Calculated properties

dissociative ionization of gaseous TiOBr2 into TiOBr + Br⁺ + 2 e⁻ by electron impact / ωB97M-V//ωB97X-D3(BJ) (remark: not checked against measurements; unsure, as CCSD(T) disagrees) / thermochemical threshold energy at 0 K: 15.31 eV
gas-phase dissociative ionization e⁻ + Ga(NMe3) → Ga⁺ + NMe3 + 2 e⁻ / B2GP-PLYP-D3(BJ)//ωB97X-D3(BJ) (remark: not checked against measurements) / thermochemical threshold energy at 0 K: 6.51 eV
gas-phase dissociative ionization e⁻ + SiH2Et → SiHEt + H⁺ + 2 e⁻ / B2GP-PLYP-D3(BJ)//ωB97X-D3(BJ) (remark: not checked against measurements) / thermochemical threshold energy at 0 K: 16.51 eV
F⁻ + SiF3⁺ ion-pair channel of gas-phase SiF4 under electron impact / B2GP-PLYP-D3(BJ)//ωB97X-D3(BJ) (remark: not checked against measurements) / thermochemical threshold energy at 0 K: 12.70 eV
gas-phase dissociative ionization e⁻ + ZnEt2(OMe2) → ZnEt2 + Me2O⁺ + 2 e⁻ / r2SCAN-D4//ωB97X-D3(BJ) (remark: not checked against measurements) / thermochemical threshold energy at 0 K: 9.75 eV
dissociative electron ionisation of an isolated MoOCl(OH) molecule into MoCl(OH)⁺, atomic oxygen and 2 outgoing electrons / r2SCAN-D4//ωB97X-D3(BJ) (remark: not checked against measurements) / thermochemical threshold energy at 0 K: 14.61 eV
electron-impact dissociative attachment of CH2SH gas forming HSCH and H⁻, parent molecule: sulfanylmethyl radical / CCSD(T)//ωB97X-D3(BJ) (remark: not checked against measurements) / thermochemical threshold energy at 0 K: 2.98 eV
gas-phase dissociative electron attachment e⁻ + EtCHO → CH2CH2CHO⁻ + H, parent molecule: propanal / CCSD(T)//ωB97X-D3(BJ) (remark: not checked against measurements) / thermochemical threshold energy at 0 K: 3.65 eV
the gas-phase dissociative electron attachment e⁻ + Cr(PF3) → Cr + PF3⁻ / B2GP-PLYP-D3(BJ)//ωB97X-D3(BJ) (remark: not checked against measurements) / thermochemical threshold energy at 0 K: 0.42 eV
SrCl⁻ + Cl dissociation channel of electron attachment to an isolated SrCl2 molecule / ωB97M-V//ωB97X-D3(BJ) (remark: not checked against measurements) / thermochemical threshold energy at 0 K: 3.78 eV
gas-phase dissociative ionization e⁻ + MoCl(NMe2) → Mo(NMe2) + Cl⁺ + 2 e⁻ / CCSD(T)//ωB97X-D3(BJ) (remark: not checked against measurements) / thermochemical threshold energy at 0 K: 17.54 eV
dissociative ionization of gaseous AlHCl2 into AlCl2 + H⁺ + 2 e⁻ by electron impact / PBE0-D3(BJ)//ωB97X-D3(BJ) (remark: not checked against measurements) / thermochemical threshold energy at 0 K: 16.99 eV
e + SiOF(OH) → OH + SiOF+ + 2e (dissociative ionization, gas phase) / CCSD(T)//ωB97X-D3(BJ) (remark: not checked against measurements) / thermochemical threshold energy at 0 K: 15.38 eV
the gas-phase dissociative ionization e⁻ + SbF4 → SbF3⁺ + F + 2 e⁻ / PBE0-D3(BJ)//ωB97X-D3(BJ) (remark: not checked against measurements) / thermochemical threshold energy at 0 K: 13.56 eV
dissociative ionization of gaseous SiF(NCO) into Si(NCO) + F⁺ + 2 e⁻ by electron impact / r2SCAN-D4//ωB97X-D3(BJ) (remark: not checked against measurements) / thermochemical threshold energy at 0 K: 23.74 eV
the gas-phase dissociative electron attachment e⁻ + Co(MeCp)H → CoH + MeCp⁻ / r2SCAN-D4//ωB97X-D3(BJ) (remark: not checked against measurements) / thermochemical threshold energy at 0 K: 1.68 eV
F⁻ + MoF2Cl3⁺ ion-pair channel of gas-phase MoF3Cl3 under electron impact / r2SCAN-D4//ωB97X-D3(BJ) (remark: not checked against measurements) / thermochemical threshold energy at 0 K: 9.22 eV
electron-impact dissociative attachment of PtO(OH)2 gas forming Pt(OH)2 and O⁻ / PBE0-D3(BJ)//ωB97X-D3(BJ) (remark: not checked against measurements; a ground state's spin is unsure) / thermochemical threshold energy at 0 K: 1.64 eV
gas-phase dissociative ionization e⁻ + GeCl3(StBu) → GeCl3⁺ + StBu + 2 e⁻ / ωB97M-V//ωB97X-D3(BJ) (remark: not checked against measurements) / thermochemical threshold energy at 0 K: 11.56 eV
gas-phase dissociative electron attachment e⁻ + tBuCHO → tBu + HCO⁻, parent molecule: 2,2-dimethylpropanal / ωB97M-V//ωB97X-D3(BJ) (remark: not checked against measurements) / thermochemical threshold energy at 0 K: 3.04 eV
gas-phase ion-pair formation e⁻ + HfCp(NMe2)2 → HfCp(NMe2)⁺ (rearranged) + NMe2⁻ + e⁻ / r2SCAN-D4//ωB97X-D3(BJ) (remark: not checked against measurements) / thermochemical threshold energy at 0 K: 8.84 eV
Cu(OH)⁻ + Cl dissociation channel of electron attachment to an isolated CuCl(OH) molecule / CCSD(T)//ωB97X-D3(BJ) (remark: not checked against measurements) / thermochemical threshold energy at 0 K: 2.03 eV
SiHCl⁻ + Cl dissociation channel of electron attachment to an isolated SiHCl2 molecule / ωB97M-V//ωB97X-D3(BJ) (remark: not checked against measurements) / thermochemical threshold energy at 0 K: 2.20 eV
gas-phase ion-pair formation e⁻ + CuCp(C2H4) → CuCp⁻ + C2H4⁺ + e⁻ / r2SCAN-D4//ωB97X-D3(BJ) (remark: not checked against measurements; a structure keeps a stray imaginary mode) / thermochemical threshold energy at 0 K: 11.34 eV